Computed values

| compound | system | method | remark | result |
|---|---|---|---|---|
| non-crystalline Si4O5N2 | reaction Si-N + NH3 → Si-NH2 + H-N of one molecule with one Si-N bond, at one Si–N bond (1.81 Å) chosen for its low-lying transition state, where the attacked Si has 2 O and 2 N neighbors and the leaving N has 3 Si, at 86° and 150° to the bond | PBE0-D3(BJ) on r2SCAN+rVV10 geometries | barely checked against measurements; a learned potential made the glass; probably about 0.2 eV too low, to judge by coupled cluster on molecules | ETS (vs. free gas + empty glass) 0.08 eV |
| non-crystalline SiO2 with 4.1 surface OH groups per square nanometer | reaction O-[C3H9Si]* + InMe3 → O-InMe2* + [C3H9Si]Me (InMe3 = trimethylindium) at a full inhibitor layer of (dimethylamino)trimethylsilane (bound by SiMe3(NMe2) + H* → SiC3H9* + C2H7N; 2.8 per nm²), less one molecule per cell,, lateral cell area: 1.45 nm² | r2SCAN+rVV10 | not checked against measurements; one patch of a glass that a learned potential made; the slab has a lower form | ETS − E(separated reactants) 1.41 eV; Ea from the adsorbed state 2.13 eV; ΔE, separated reactants → adsorbed products -0.48 eV; overall reaction energy, separated reactants to separated products 0.06 eV |
| non-crystalline Al2O3 with 7.2 surface OH groups per square nanometer | reaction OH* + BuCCH → C6H9* + H2O (BuCCH = 1-hexyne), lateral cell area: 1.11 nm² | ωB97M-V//r2SCAN+rVV10 | r2SCAN+rVV10 missed its lab check on barriers; one patch of a glass that a learned potential made; the slab has a lower form | ETS − E(separated reactants) 0.37 eV |
| non-crystalline HfO2 with 6.7 surface OH groups per square nanometer | reaction [C6H6N]* + Hf(MeCp)2Me(OMe) → Me* + [C6H6N]Hf(MeCp)2(OMe) (Hf(MeCp)2Me(OMe) = methoxo(methyl)bis(methylcyclopentadienyl)hafnium) at a full inhibitor layer of aniline (bound by aniline + OH* → C6H6N* + H2O; 4.2 per nm²), less one molecule per cell,, lateral cell area: 1.19 nm² | optB88-vdW//r2SCAN+rVV10 | not checked against measurements; one patch of a glass that a learned potential made | ETS − E(separated reactants) 1.15 eV; Ea from the adsorbed state 2.28 eV; ΔE, separated reactants → adsorbed products -0.60 eV; overall reaction energy, separated reactants to separated products 0.74 eV |
| a-Si3N4 with an areal density of 4.3 per nm² for NH2 and 4.3 per nm² for NH | reaction [CH3O3S]* + HfCl4 → Cl* + [CH3O3S]HfCl3 at a full inhibitor layer of methanesulfonic acid (bound by MeSO3H + NH2* → CH3SO3* + NH3; 3.4 per nm²), lateral cell area: 1.16 nm² | optB88-vdW//r2SCAN+rVV10 | not checked against measurements; from a constrained structure, not a true saddle; its edge-sharing tetrahedra may be unusually reactive; one patch of a glass that a learned potential made; the slab has a lower form | ETS − E(separated reactants) 0.59 eV; Ea from the adsorbed state 1.95 eV |
| clean (111) surface of copper | reaction C4H9S* + NH3 → BuSH + NH2* at a full inhibitor layer of butanethiol (bound by BuSH → C4H9S* + ½ H2; 6.1 per nm²), lateral cell area: 1.48 nm² | r2SCAN+rVV10 | this method missed its lab check on layers' densities and losses; a higher saddle may lie on the way | ETS − E(separated reactants) 1.56 eV |
| clean (110) surface of molybdenum | reaction MoO2Br2 → MoOBr2* + O*, lateral cell area: 1.12 nm² | optB88-vdW//r2SCAN+rVV10 | r2SCAN+rVV10 missed its lab check on barriers; a higher saddle may lie on the way; a structure isn't fully relaxed; an unconfirmed saddle | ETS − E(separated reactants) -4.95 eV |
| hydroxylated m-ZrO2(-111) slab carrying 4.5 bridging OH per nm² | reaction O-H* + Ru(EtCp)2 → O-Ru(EtCp)* + EtCpH (Ru(EtCp)2 = bis(ethylcyclopentadienyl)ruthenium) at a full inhibitor layer of (dimethylamino)trimethylsilane (bound by SiMe3(NMe2) + H* → SiC3H9* + C2H7N; 3.0 per nm²), less one molecule per cell,, lateral cell area: 1.33 nm² | rev-vdW-DF2//r2SCAN+rVV10 | not checked against measurements | ETS − E(separated reactants) 2.24 eV; Ea from the adsorbed state 3.04 eV; shift of the transition-state energy by the inhibitor, inhibited less uninhibited surface, each at its best site 1.36 eV; ΔE, separated reactants → adsorbed products 1.53 eV; overall reaction energy, separated reactants to separated products 1.14 eV |
| non-crystalline TiO2 with 4.1 surface OH groups per square nanometer | reaction MoCl5 → MoCl4* + Cl* at a full inhibitor layer of trimethoxy(propyl)silane (bound by Si(nPr)(OMe)3 + H* → SiC5H13O2* + CH4O; 2.0 per nm²), lateral cell area: 1.46 nm² | r2SCAN+rVV10 | not checked against measurements; from a constrained structure, not a true saddle; one patch of a glass that a learned potential made; the true top may be higher | ETS − E(separated reactants) -0.92 eV; shift of the transition-state energy by the inhibitor, inhibited less uninhibited surface, each at its best site 0.49 eV |
| organosilicate glass (SiCOH) with two methyl groups to three Si (modelled as Si27C18O45H54) | reaction Si-O + CH3OH → Si-OCH3 + H-O of one molecule with one Si-O bond, at one 1.62 Å bond picked as typical, with the attacked Si bonded to 3 O and 1 C, and the leaving O to 2 Si at an angle of 150° to the bond | r2SCAN+rVV10 | barely checked against measurements; the glass is a bond-switching model; probably about 0.2 eV too low, to judge by coupled cluster on molecules | ETS (vs. free gas + empty glass) 1.26 eV; ETS − E(lowest state of the molecule beside the bond) 1.67 eV |
| non-crystalline Ta2O5 with 4.7 surface OH groups per square nanometer | reaction O-H* + Ru(tmm)(CO)3 → O-Ru(CO)3(tmm·H)* (Ru(tmm)(CO)3 = tricarbonyl(trimethylenemethane)ruthenium) at a full inhibitor layer of trimethoxy(propyl)silane (bound by Si(nPr)(OMe)3 + H* → SiC5H13O2* + CH4O; 1.6 per nm²), less one molecule per cell,, lateral cell area: 1.27 nm² | ωB97M-V//r2SCAN+rVV10 | not checked against measurements; one patch of a glass that a learned potential made; the slab has a lower form | ETS − E(separated reactants) 0.65 eV; Ea from the adsorbed state 1.42 eV; shift of the transition-state energy by the inhibitor, inhibited less uninhibited surface, each at its best site 0.41 eV; ΔE, separated reactants → adsorbed products -1.01 eV |
| clean (110) surface of tungsten | reaction MoOCl4 → MoOCl3* + Cl* at a full inhibitor layer of bis(dimethylamino)dimethylsilane (bound by SiMe2(NMe2)2 → SiC4H12N* + C2H6N*; 1.3 per nm²), lateral cell area: 1.48 nm² | r2SCAN+rVV10 | not checked against measurements; from a constrained structure, not a true saddle | ETS − E(separated reactants) -4.65 eV |
| TiN (100), bare | reaction [C2H6N]* + Mo(C6H6)2 → [C2H6N]Mo(C6H6)* + C6H6 at a full inhibitor layer of bis(dimethylamino)dimethylsilane (bound by SiMe2(NMe2)2 → SiC4H12N* + C2H6N*; 1.1 per nm²), less one molecule per cell,, lateral cell area: 1.78 nm² | rev-vdW-DF2//r2SCAN+rVV10 | not checked against measurements; a structure isn't fully relaxed; from a constrained structure, not a true saddle; its electronic state is in doubt | ETS − E(separated reactants) 1.56 eV |
| bare Ru(0001) | reaction Ti(NMe2)4 → Ti(NMe2)3* + NMe2* (Ti(NMe2)4 = tetrakis(dimethylamido)titanium) at a full inhibitor layer of bis(dimethylamino)dimethylsilane (bound by SiMe2(NMe2)2 → SiC6H17N2* + ½ H2; 1.9 per nm²), less one molecule per cell,, 1.57 nm² cell | r2SCAN+rVV10 | not checked against measurements; the inhibitors move aside, over an unknown barrier; the top may be a constrained point on the way into the layer | ETS − E(separated reactants) -0.41 eV; shift of the transition-state energy by the inhibitor, inhibited less uninhibited surface, each at its best site 2.58 eV |
| non-crystalline Sc2O3 | reaction Sc-O + H2O → Sc-OH + H-O of one molecule with one Sc-O bond, local geometry of one bond selected for a low transition state: length 2.02 Å, Sc–O–Sc angles involving it 98° and 123°, 6 O nearest neighbours at the attacked Sc, 3 Sc at the leaving O | rev-vdW-DF2 on r2SCAN+rVV10 geometries | barely checked against measurements; a learned potential made the glass; other bonds change too; probably about 0.2 eV too low, to judge by coupled cluster on molecules; the search is unsure in glasses with a metal; the attacked bond doesn't fully break | ETS (vs. free gas + empty glass) 0.10 eV; ETS − E(lowest state of the molecule beside the bond) 0.05 eV |
| Cu2O(100) with bridging OH at an areal density of 5.6/nm², standing in for copper's native oxide | reaction [C6H6N]* + HfCl4 → Cl* + [C6H6N]HfCl3 at a full inhibitor layer of aniline (bound by aniline + OH* → C6H6N* + H2O; 4.2 per nm²), lateral cell area: 1.43 nm² | rev-vdW-DF2//r2SCAN+rVV10 | not checked against measurements; from a constrained structure, not a true saddle | ETS − E(separated reactants) 1.29 eV; Ea from the adsorbed state 1.63 eV |